Computed values

compound & space group & method & result \\
\hline
K₂NF₇ & P1̄ & r²SCAN & other spins edge below the valence band top 0.21 eV; other spins edge above the conduction band bottom 4.74 eV \\
Sc₅Zn₂Bi & I4/mcm & r²SCAN & states at the Fermi level 0.71 per eV per atom \\